Simulation summary

When Ti_Au in L12 AuCu3 (Pm-3m) (1 out of 8) is calculated with r²SCAN (remark: doubtful), the ΔE_sub is 0.24 eV. We ran HSE on P_Se in a sheet of Nb2WS4Se2 (1 out of 8) (remark: doubtful: it includes the strain energy of another functional's geometry) and found that its ΔE_sub is 1.41 eV.